First-principles data

Within DFT (r2SCAN), tetragonal Pr₃Sm₂Ge₃ (I4cm) is found to have a density of 7.09 g/cm³, an energy relative to competing phases of 56 meV/atom and a density of states at the Fermi level of 0.84 per eV per atom.

Within DFT (r2SCAN), Mg4Rh5Hg2 (I4/mmm) is found to have a density of 9.62 g/cm³, an energy relative to competing phases of 64 meV/atom, a cohesive energy (E_coh) of 3.48 eV/atom and a density of states at the Fermi level of 0.45 per eV per atom.

rhombohedral bismuth ferrite (R3c) was studied in DFT (r2SCAN), where its density equals 8.34 g/cm³, its energy relative to competing phases equals 8 meV/atom and its cohesive energy (E_coh) equals 4.57 eV/atom. In the lab, it shows a density of 8.37 g/cm³.

rhombohedral TaN₂H (R3m) was studied in r2SCAN+rVV10, where its density equals 7.97 g/cm³, its energy relative to competing phases equals 120 meV/atom and its cohesive energy (E_coh) equals 5.95 eV/atom.

orthorhombic LiAlW₂N₄ (Pnnm) was studied in DFT (r2SCAN), where its density equals 10.49 g/cm³, its energy relative to competing phases equals -59 meV/atom and its cohesive energy (E_coh) equals 6.07 eV/atom.

Ba3O2Te (Cmcm) was studied in r2SCAN+rVV10, where its density equals 5.36 g/cm³, its energy relative to competing phases equals 52 meV/atom and its cohesive energy (E_coh) equals 5.03 eV/atom.

orthorhombic neodymium tantalate (NdTaO₄) (I222) was studied in DFT (r2SCAN), where its density equals 7.57 g/cm³.

orthorhombic BiAsTe₃ (Fdd2) was studied in r2SCAN+rVV10, where its density equals 6.57 g/cm³, its energy relative to competing phases equals 20 meV/atom and its cohesive energy (E_coh) equals 2.74 eV/atom.